Calculated properties

- GdZn2 in Imma: r²SCAN real part of the dielectric function at 633 nm -6.2, imaginary part of the dielectric constant at a wavelength of 633 nm 16
- Eu2PBr in R-3m: r2SCAN+rVV10 real part of the dielectric function at 633 nm 5.8, imaginary part of the dielectric constant at a wavelength of 633 nm 2.8
- Ba2Pd4PtBi3 in P-4m2: r2SCAN+rVV10 real part of the dielectric function at 633 nm -1.9, imaginary part of the dielectric constant at a wavelength of 633 nm 14
- calcium silver nitride (Ca6Ag16N) in Im-3m: r²SCAN real part of the dielectric function at 633 nm -14, imaginary part of the dielectric constant at a wavelength of 633 nm 9.1
- intermetallic CaMg4Ag5 in P4/mmm: r²SCAN real part of the dielectric function at 633 nm -17, imaginary part of the dielectric constant at a wavelength of 633 nm 13
- calcium nickel tantalum nitride (CaNiTa2N4) in Cmcm: r²SCAN real part of the dielectric function at 633 nm 16, imaginary part of the dielectric constant at a wavelength of 633 nm 8.4
- intermetallic Ti2NiGa3 in Pmm2: r²SCAN real part of the dielectric function at 633 nm 3.5, imaginary part of the dielectric constant at a wavelength of 633 nm 17
- intermetallic Zr5CuZn4 in P4/mmm: r²SCAN real part of the dielectric function at 633 nm 4.5, imaginary part of the dielectric constant at a wavelength of 633 nm 26
- Pd2Te3Se in C2/m: r2SCAN+rVV10 real part of the dielectric function at 633 nm -4.7, imaginary part of the dielectric constant at a wavelength of 633 nm 25
- intermetallic SrSc2Ir9 in R-3m: r²SCAN real part of the dielectric function at 633 nm -8.2, imaginary part of the dielectric constant at a wavelength of 633 nm 31
- TaFe2Zn in Fm-3m: r²SCAN real part of the dielectric function at 633 nm 2.1, imaginary part of the dielectric constant at a wavelength of 633 nm 17
- intermetallic Sc4Pt2AgAu in R-3m: r²SCAN real part of the dielectric function at 633 nm -4.4, imaginary part of the dielectric constant at a wavelength of 633 nm 5.9